Computed values

- AlCo4Ru3 [Cm, No. 8]: MACE-MPA-0 (machine-learned potential) formation energy 0.02 eV per atom
- NdZnIn3 [I4mm]: PET-OMat-S (machine-learned potential) formation energy -0.29 eV per atom
- Au5Hg2Mg [I4/mmm, No. 139]: hybrid DFT (HSE06) (remark: doubtful: it includes the strain energy of another functional's geometry) formation energy -0.16 eV per atom
- AsLa2Ni [Pnma, No. 62]: SevenNet-0 (machine-learned potential) formation energy -0.91 eV per atom
- InKSe2 [R-3m, No. 166]: SevenNet-l3i5 (machine-learned potential) formation energy -0.87 eV per atom
- NbS4W [P-6m2, No. 187]: rev-vdW-DF2 formation energy -1.08 eV per atom
- Al4As6In3Sb [Imm2, No. 44]: PET-MAD-S 1.6 (machine-learned potential) formation energy -0.45 eV per atom
- Au2GaMg [Fm-3m, No. 225]: DFT (LDA) formation energy -0.41 eV per atom
- S3Se2TeTi3 [P3m1, No. 156]: MACE-MPA-0 (machine-learned potential) (remark: doubtful: it includes the strain energy of another functional's geometry) formation energy -1.12 eV per atom
- Pd2InBi3 [Amm2]: DFT (PBEsol) formation energy -0.18 eV per atom
- Na6O2ClBr [Cmmm]: DFT (r2SCAN) formation energy -1.65 eV per atom
- MgAgAs-type AuScSn: DFT (PBEsol) formation energy -0.83 eV per atom
- S2Sb3ScSe2Te2 [Cm, No. 8]: PET-MAD-S 1.6 (machine-learned potential) (remark: doubtful: it includes the strain energy of another functional's geometry) formation energy -0.66 eV per atom
- Br6KTc [R-3, No. 148]: OFR2 (remark: doubtful: it includes the strain energy of another functional's geometry) formation energy -0.85 eV per atom
- ZnAlGaSe2Te2 [C2]: PET-OMat-S (machine-learned potential) formation energy -0.57 eV per atom
- LaIrRhPt3 [Imma]: DFT (r2SCAN) formation energy -0.67 eV per atom